- sphalerite (zinc(II) sulfide), interstitial hydrogen atom next to a chlorine-for-sulfur substitution (H_i–Cl_S), charge 0, C2v symmetry, local vibrational mode: the 2nd highest of 4, a bend or wag of H across its bonds to Zn and Zn: PBEsol at r2SCAN's lattice harmonic wavenumber for a supercell of 64 lattice sites with single-k-point sampling 823 cm^-1
- surface reaction of adsorbed AlH(CH3)2I with adsorbed Cu, giving adsorbed Al(CH3)2I and CuH, on the mixed Al/Cu-terminated (101) face of θ-CuAl2: RPBE//rev-vdW-DF2 (remark: a bond is so stretched that an adsorbate may be little more than its pieces; further bonds break past the saddle) activation barrier from reactants adsorbed at infinite separation 0.49 eV
- an O vacancy with added F near the interface of amorphous SiO2 on monolayer MoS2, 1.8 Å into the amorphous SiO2 from interface 1: HSE06+D3(BJ) (remark: one site in one model; includes a wider rearrangement of the stack; not checked against measurements) binding energy of F relative to a free F atom (positive if bound), charge state +1 before and after binding 6.88 eV, binding energy of F relative to a free F atom (positive if bound), charge state 0 before and after binding 4.81 eV, E_b (>0 bound, free F atom reference) with E_F at the VBM of ML MoS2 5.46 eV, ΔE_b (positive if bound) vs. a free F atom, E_F = (E_VBM + E_CBM)/2 of monolayer MoS2 5.44 eV, binding energy of F relative to the free atom (positive = bound), Fermi energy at the conduction band edge of monolayer MoS2 4.81 eV
- gas-phase dissociative electron attachment e⁻ + PH(NEt2)2 → PH(NEt2) + NEt2⁻: B2GP-PLYP-D3(BJ)//ωB97X-D3(BJ) (remark: not checked against measurements) E_th (thermochemical, 0 K) 2.09 eV
- monoclinic zirconium oxide, interstitial fluorine atom next to a titanium-for-zirconium substitution (F_i–Ti_Zr), charge -2, spin 1/2, about C1 symmetry, nucleus: O with 1 Ti at 1.97 Å and 2 Zr at 2.06 to 2.10 Å, 1.97 Å from the atom with the most spin: r2SCAN on HSE06 geometries ¹⁷O NQCC -1.07 MHz, net spin within the atom's Voronoi cell -0.006 electrons
- gaseous GaF(OH)2, name: fluorodihydroxogallium: binary-encounter-Bethe (BEB) theory on Hartree-Fock orbitals with an ωB97M-V threshold (remark: this method missed its lab check) peak total electron-impact ionisation cross-section 6.84 Å²
- O vacancy in the vicinity of the a-SiO2/a-Al2O3 interface, 3.2 Å into the amorphous Al2O3 from interface 2, at a site bonded to 3 Al: TASK (remark: one site in one model; not converged with the cell's size; an unsure charge correction; a lower structure may be missing; the same calculation in HSE06 missed its lab check) thermodynamic transition level ε(+2/0) relative to the valence band maximum of amorphous Al2O3 3.30 eV
- NH2 adsorbed on bare β-Si3N4(10-10), coverage 0.76 per nm², intact: r2SCAN+rVV10 (remark: not checked against measurements; a bond of the surface opens) adsorption energy, defined as E(adsorbate/surface) − E(surface) − E(free adsorbate) -4.75 eV
- gaseous Co(OAc)2, name: bis(acetato)cobalt: binary-encounter-Bethe (BEB) theory on G0W0 levels//ωB97X-D3(BJ) (remark: not checked against measurements) total electron-impact ionization cross section Q_ion(12 eV) 0.245 Å², total electron-impact ionization cross section Q_ion(15 eV) 1.46 Å², total electron-impact ionization cross section Q_ion(20 eV) 4.82 Å², total electron-impact ionization cross section Q_ion(30 eV) 10.4 Å², total electron-impact ionization cross section Q_ion(50 eV) 16.0 Å², total electron-impact ionization cross section Q_ion(70 eV) 17.9 Å²
- α-cristobalite SiO2(101) surface with 4.9 single silanol groups per nm², band of the bend of OH bonded to Hf and Si (one mode per cell) at the reacting site before the step O-Hf(OMe)3* + H2O → O-Hf(OH)(OMe)2* + MeOH (earlier: Hf(OMe)4 monomer binds at O-H and loses OMe as MeOH), 1.6 nm² cell: rev-vdW-DF2 (remark: such values missed their lab check in r2SCAN+rVV10) harmonic vibrational frequency 947 cm^-1
- half-monolayer (2×1) phase of O in triply coordinated sites on W(110), Cl atom (in ClMoO2; bonded to Mo) of reacted MoO2Cl2 (split into ClMoO2 (on W) and Cl (on W)), coverage 0.88 per nm²: RPBE ΔSCF on r2SCAN+rVV10 geometries (remark: not checked against measurements; other products may be lower) Cl 2p3/2 BE shift (after adding the work function of the surface without adsorbates, reference: Cl attached to Mo in MoO2Cl2 vapor) -3.10 eV
- hexagonal La2O3 with a bare (0001) surface, F atom (bonded to 3 La of the surface) of reacted SF6 (split into F4S (on La) and 2 × F (on La)), coverage 0.83 per nm²: r2SCAN ΔSCF on r2SCAN+rVV10 geometries (remark: its lab check passed, but had no case like this; other products may be lower; a little less sure, as it converged slowly) binding energy E_b of the fluorine 1s level with respect to the vacuum level of the surface without adsorbates (calibrated to one measured line) 688.16 eV
- the reaction CH3OH* → CH3* + OH* on Mo(110) precovered with 1.1 PhMe per nm², 1.75 nm² cell: rev-vdW-DF2 (remark: this method missed its lab check on clean surfaces' barriers; the clean surface's cell may differ in width) E_TS(covered) − E_TS(clean), both relative to the gas phase 0.00 eV
- the gas-phase protolysis InHF2 + H2 → InH2F + HF: ωB97M-V//ωB97X-D3(BJ) Eckart tunneling correction factor for the highest transition state at 100 °C 2.2, Eckart tunneling correction factor for the highest transition state at 200 °C 1.6, Eckart tunneling correction factor for the highest transition state at 300 °C 1.4, Eckart tunneling correction factor for the highest transition state at 400 °C 1.3
- arsenic(III) selenide in C2/m, #12, boron-for-selenium substitution (B_Se), on the 4i site with 3 As neighbours at a mean 2.64 Å: r2SCAN+rVV10 with HSE06 band edges (remark: a lower state may be missing; this method missed its lab check on levels) zero-phonon energy for hole capture at a centre of charge +2 0.76 eV, structural relaxation energy after a defect of charge +2 captures a hole 0.55 eV, classical activation barrier to radiationless hole capture at a centre of charge +2 0.02 eV
- single O atom inserted into amorphous Ta50C25N25, in one cell, at the most stable site, with nearby atoms Ta 1.99, Ta 2.01, Ta 2.21 Å away, without zero-point energy: RPBE on rescaled r2SCAN geometries (remark: not checked against measurements; a most stable site has a host atom moved to another place, and a lower one may have been missed; a learned potential made the glass) ΔE_sol per atom from triplet O2(g) at the lowest-energy site -3.59 eV
- GeO2 on (001) germanium (model 2), O atom (bonded to 2 Ge at 1.77 to 1.80 Å with an angle of 134°; 3.5 Å from the defect's centre; 0.3 Å into the Ge from the interface) at a Ge dangling bond (backed by three Ge) (charge -1; 2.0 Å into the Ge from the interface) in a stack: r2SCAN ΔSCF on HSE06 geometries (remark: atoms' shifts narrowly missed their lab check; one small model of the interface) change in the same atom's O 1s binding energy on introducing the defect -0.39 eV
- MgF2(110) surface, ligand transfer F* + BCl3 → Cl* + BFCl2, which hands Cl to a top Mg atom (originally bonded to 5 F), 1.58 nm² cell: HSE06-D3(BJ)//r2SCAN+rVV10 (remark: not checked against measurements) energy of the most strongly bound state found relative to the separated reactants -1.28 eV
- O vacancy with added 2 F near the interface of SiO2 on Si(001) (model 3), 0.3 Å into the Si from interface 1: hybrid DFT (HSE06) (remark: one site in one model) integrated spin density in charge state +1 1 Bohr magnetons, largest Hirshfeld atomic magnetic moment, on Si, in charge state +1 0.48 Bohr magnetons
- Ge in Fd-3m, Co on Ge's site at the perfect screw dislocation, Burgers vector 1/2⟨110⟩, line along ⟨110⟩, core structure: glide set, reconstructed with a double period, one defect per 16.1 Å of line: DFT (r2SCAN) (remark: this method missed its lab check in Si) binding energy to the dislocation (positive = attractive) at a Fermi level 0.05 eV above the VBM 0.71 eV, binding energy to the dislocation (positive = attractive) at a Fermi level 0.15 eV above the VBM 0.70 eV
- aqueous conversion of [Hf(H2P2O7)(OH)2(H2O)4] (pentagonal bipyramidal, singlet, ligand bound by 1 phosphoryl O, protonated at phosphoryl O ×2) to [Hf(H2P2O7)(OH)2(H2O)4] (square antiprismatic, singlet, ligand bound by 2 phosphoryl O, protonated at phosphoryl O ×2), ligand, in any protonation state: pyrophosphate: ωB97M-V/SMD//B3LYP-D4 with 12 explicit outer waters and a learned potential's vibrations (remark: not checked against measurements; unsure by about 10 kJ/mol) standard-state Gibbs free energy change (25 °C) 38.0 kJ mol⁻¹
- bare Co(0001), C atom (bonded to H and 2 C, and to Co of the surface; one of 2 alike) of intact adsorbed Mo(C6H6)2, coverage 1.19 per nm²: PBEsol ΔSCF on r2SCAN+rVV10 geometries (remark: its lab check passed, but had no case like this; partly dissociated, with a bond stretched by over 18%) C 1s core-level binding energy relative to E_F (calibrated against one experimental peak) 283.91 eV
- Si-site Ti at the symmetric tilt grain boundary with (103) boundary plane and [010] tilt axis in C11b WSi2, most stable site, one solute atom per 1.00 nm²: DFT (r2SCAN) minimum Ti-Si distance from the solute 2.58 angstrom, minimum Ti-W distance from the solute 2.68 angstrom, Bader partial charge of the Ti impurity atom 1.27 e, V_Vor(Ti solute) 14.1 Å^3
- decomposition of CH3OH* to CH3O* + H* over Ru(10-15) in the presence of coadsorbed cyclopentadienyl (Cp) at 1.8 nm⁻², 1.69 nm² cell: optB88-vdW//rev-vdW-DF2 (remark: the same calculation in rev-vdW-DF2 missed its lab check on clean surfaces' barriers; any barrier to entering the layer is left out) apparent activation barrier, referenced to the gas-phase reactant -0.27 eV
- carborundum in P6_3mc, #186, Sn substituting for Si at the C-core vacancy-type Frank partial dislocation, 4H polytype, Burgers vector 1/4[0001], line along ⟨11-20⟩, fault plane (0001), lowest core structure found, one defect per 12.3 Å of line: DFT (r2SCAN) Sn nearest-neighbour distance at the dislocation core (q = 0) 2.09 angstrom, net atomic charge of Sn at the dislocation core from Löwdin population analysis, charge state 0 1.01 e, distance from the dislocation core center to the most stable site, q = 0 2.5 angstrom, ΔV/V (Voronoi) of its most favorable site in the clean core (q = 0) 10.4 %
- SiI2 on Si-terminated Mo3Si(110) with 14.8 F atoms per nm² preadsorbed, 1.35 nm² cell: rev-vdW-DF2 (remark: the surface itself rearranges; the layer has a lower arrangement that the search missed; may include a further rebuilding of the surface) adsorbate net charge from Bader charge analysis 0.27 e, ΔΦ_ads -0.33 eV, top harmonic vibrational frequency of the adsorbed species 379 cm^-1
- indium gallium oxide (amorphous, 1 In per 2 Ga), Ga atom (bonded to 4 O at 1.79 to 1.89 Å), defect-free, quenched sample 3: LAK on r2SCAN geometries (remark: such values missed their lab check; a learned potential made the glass) ⁷¹Ga quadrupole coupling constant (C_Q) -16.6 MHz
- MoCl5 on aminated m-HfO2(001) (3.8 bridging NH2 and 3.8 bridging OH per nm²), coverage 0.95 per nm², intact: r2SCAN+rVV10 (remark: not checked against measurements; partly dissociated, with a bond stretched by over 18%; the surface is metastable, as it has a lower form) adsorption energy, defined as E(adsorbate/surface) − E(surface) − E(free adsorbate) -1.97 eV
- Mg on B's site beside a vacancy of N in free-standing monolayer h-BN: hybrid DFT (HSE06) (remark: the conduction band edge is a weakly bound state; such values missed their lab check) transition level ε(0/+) measured down from the CBM 5.79 eV, transition level ε(−/0) measured down from the CBM 1.20 eV
- amorphous Ga2O3, O atom (bonded to 3 Ga; 3.12 Å from the defect) at an O vacancy holding two H (charge +2; as one H on metal and a hydroxyl; the missing O was bonded to 3 Ga; nearest metals Ga at 1.8 Å, Ga at 1.8 Å, Ga at 2.3 Å, Ga at 2.9 Å and Ga at 3.3 Å): LAK on r2SCAN geometries (remark: such values missed their lab check; a learned potential made the glass) oxygen-17 quadrupolar coupling C_Q 5.44 MHz
- wurtzite GaN in P63mc, Si on Ga's site next to interstitial N, charge +1, spin 1/2, about Cs symmetry, nucleus: N with 1 N at 1.35 Å, 1 Si at 1.69 Å and 1 Ga at 1.94 Å, part of the defect, 1.35 Å from the atom with the most spin: DD-PBE0 on HSE06 geometries ¹⁴N isotropic hyperfine coupling constant 4.94 MHz, axial part b of the ¹⁴N hyperfine interaction (A∥ = a_iso + 2b) 9.32 MHz, quadrupolar coupling constant C_Q for nitrogen-14 -5.31 MHz, net spin within the atom's Voronoi cell 0.157 electrons
- IrO(CH2CHCHCH2)(a) → Ir(CH2CHCHCH2)(a) + O(a) on the Ir(100) facet: r2SCAN+rVV10//rev-vdW-DF2 (remark: the same calculation in rev-vdW-DF2 missed its lab check) forward activation barrier from the adsorbed reactant 0.62 eV